First-principles data

rhombohedral HfBa₄O₆ [R3̄c, #167], +1% (0001) biaxial strain | GGA-PBE | strain normal to the (0001) plane -0.448 %
hexagonal Ru₂Hf₂AsP [P6̄, #174], -1% (0001) biaxial strain | LDA | strain normal to the (0001) plane 1.018 %
rhombohedral Ti₆HfC₇ [R3̄m, #166], -4.5% (0001) biaxial strain | GGA-PBE | strain normal to the (0001) plane 2.631 %
aluminium nitride, +3.6% (0001) biaxial strain | GGA-PBEsol | strain normal to the (0001) plane -2.479 %